Calculated properties

crystal	space group	method	bulk resistivity times mean free path along the axis where the product is largest [×10⁻¹⁶ Ω m²]
Y2CoGe3	Cm	r²SCAN	33.5